optB88-vdW//r2SCAN+rVV10 gives methoxo(methyl)bis(methylcyclopentadienyl)hafnium adsorbed on a full inhibitor layer of butylphosphonic acid (bound by BuPO3H2 → PC4H10O3* + ½ H2; 5.7 per nm²) on Ru(0001) (clean surface) (surface cell area 1.57 nm²) (remark: not checked against measurements; the reference layer relaxed to a lower form) an adsorption energy of the intact molecule, negative when bound of -0.90 eV.
rev-vdW-DF2//r2SCAN+rVV10 predicts that tetrakis(dimethylamido)hafnium adsorbed on a full inhibitor layer of butylphosphonic acid (bound by BuPO3H2 → PC4H10O3* + ½ H2; 5.4 per nm²) on W(110) (clean surface) (surface cell area 1.48 nm²) (remark: not checked against measurements) has an adsorption energy of the intact molecule, negative when bound of -0.64 eV.